When ZrCl4/W(110), clean surface (molecularly adsorbed at 0.88 per nm²) is calculated with vdW-DF2 (remark: partly dissociated, with a bond stretched by over 18%), the shortest bond from adsorbate Zr to surface W is 2.92 Å.